Task: estimate the r2SCAN meta-GGA result for CoRu<sub>5</sub>Nb<sub>2</sub>Ta<sub>2</sub> in Cm (Cm configuration, 80% heteroatomic pairs).
Answer: a-axis length 14.22 angstrom, cell length b 4.205 angstrom, unit-cell parameter c 5.359 angstrom, calculated density 12.29 g/cc and mean nearest-neighbour (NN) spacing 2.603 angstrom

Q: What does r²SCAN+rVV10 give for ZnMgO<sub>2</sub> in Pmn2<sub>1</sub> (remark: doubtful: it includes the strain energy of another functional's geometry)?
A: The ΔE vs. Pm order is 0.397 meV per atom.

Q: What does DFT (PBEsol) give for Ti3Ag3Au in Cmmm (-0.8% biaxial strain in the (010) plane)?
A: The a-axis length is 4.649 angstrom, the cell length b is 21.10 angstrom, the unit-cell parameter c is 4.650 angstrom, the calculated density is 9.672 g/cc, the mean nearest-neighbour (NN) spacing is 2.739 angstrom and the smallest first-neighbour distance of gold is 2.724 angstrom.

Q: What does DFT (PBEsol) give for InRh<sub>2</sub>Nb<sub>2</sub>Sb in I-42d?
A: The Voigt–Reuss–Hill shear modulus is 66.32 GPa, the aggregate Young's modulus Y (VRH) is 176.2 GPa, the C<sub>11</sub> is 255.8 GPa, the C<sub>12</sub> is 128.0 GPa and the C<sub>13</sub> is 128.9 GPa.

Q: What does DFT (PBEsol) give for RbSbV<sub>2</sub>O<sub>6</sub> in I-42m?
A: The electronic density of states near the Fermi level (within about 0.2 eV) is 0.421 states/eV per atom, the spin polarisation near the Fermi level is -1.40 % and the largest local magnetic moment (spin contribution) is 0.247 μB.

Task: estimate the HSE03 result for ReMoS<sub>2</sub>Te<sub>2</sub> in Cm ([001]–[010] shear strain: +2.4%).
Answer: electronic density of states near the Fermi level (within about 0.4 eV) 0.180 states/eV per atom

Q: What does DFT-LDA give for Ag<sub>2</sub>SrSiO<sub>3</sub>Se in P1?
A: The harmonic average of the effective mass of holes over crystal directions is 0.647 m₀.

Task: estimate the HSE06 hybrid DFT result for Zn<sub>2</sub>Hg<sub>2</sub>SeTe<sub>3</sub> in P3m1.
Answer: theoretical energy gap 0.35 eV

Task: estimate the r2SCAN meta-GGA result for Ag<sub>4</sub>AuPdLa<sub>2</sub> in P1 (P1 configuration, 67% heteroatomic pairs).
Answer: calculated density 9.760 g/cc, mean nearest-neighbour (NN) spacing 2.903 angstrom, a-axis length 8.047 angstrom, cell length b 8.071 angstrom and unit-cell parameter c 9.256 angstrom

Q: What does DFT (PBEsol) give for La<sub>2</sub>LiO<sub>3</sub>H in Immm ([100]–[010] shear strain: +4.5%)?
A: The harmonic average of the effective mass of holes over crystal directions is 0.902 m₀, the strain energy is 4.987 meV per atom and the tangential stress is 2.948 GPa.

Q: What does B1WC give for LiCuSO4 in I-4?
A: The volume is 12.0 Å^3/atom.

Q: What does HSE06 hybrid DFT give for Hg<sub>2</sub>PoTe in P4/mmm (ε_[110] = +1%, uniaxial)?
A: The lowest zone-centre optic mode frequency (negative when imaginary) is 18.21 cm⁻¹.